Computed values

r2SCAN meta-GGA run on Mn3AuN (P-4m2) finished: formation energy = -0.5 eV/atom
MACE-MPA-0 (machine-learned potential) run on B2 Ba4 Br1 Cl1 O6 (No. 156) finished: formation energy = -2.9 eV/atom